Within DFT-PBEsol, Bi2RuScO6 [P4/mmm] is found to have a magnetization M of 0.11 μB/atom.
CaTi3O6 [P4/mmm] was studied in vdW-DF-cx, where its magnetization M equals 0.19 μB/atom.
Within revPBE, Fe₂SrGeO₆ [P4/mmm, No. 123] (under an applied pressure of 2 GPa) is found to have a magnetization M of 0.66 μB/atom.
VLi₈O₆ [R3̄, No. 148] (+2.25% isotropic strain within the (0001) plane) was studied in DFT-PBE, where its magnetization M equals 0.07 μB/atom.
Fe6PtGe [P4/mmm] was studied in revPBE, where its magnetization M equals 1.84 μB/atom.
SbInNi2O6 [R3] (+3% biaxial strain in the (0001) plane, other dimensions held) was studied in DFT-PBEsol, where its magnetization M equals 0.00 μB/atom.
VZnRbF₆ [Imma, No. 74] was studied in PBE+U, where its magnetization M equals 0.22 μB/atom.
PbAlCr₄C₂ [P6̄m2, No. 187] was studied in LAK, where its magnetization M equals 0.74 μB/atom.
AlSnCoRu [P4mm, No. 99] (-1% isotropic strain within the (001) plane) was studied in DFT-PBE, where its magnetization M equals 0.09 μB/atom.
TiInF₄ [P4̄3m, No. 215] was studied in LAK, where its magnetization M equals 0.17 μB/atom.
V₂TaCN₂ [P3m1, No. 156] (in the unit cell of TaNb₂CN₂) was studied in DFT (LDA), where its magnetization M equals 0.00 μB/atom.
ordered Ta₀.₅Nb₀.₅Co₂ [R3̄m, No. 166] was studied in DFT-r2SCAN, where its magnetization M equals 1.03 μB/atom.
Al₂NiF₉ [Cmcm, No. 63] was studied in PBE+U, where its magnetization M equals 0.00 μB/atom.
Fe₃O₂F₄ [Pmn2₁, No. 31] was studied in DFT-PBE (remark: not the ground state), where its magnetization M equals 1.56 μB/atom.
TaCrC₂ [P4/mmm, No. 123] was studied in DFT-PBE, where its magnetization M equals 0.56 μB/atom.
MnNiPO5 [C2/c] was studied in PBE+U, where its magnetization M equals 0.25 μB/atom.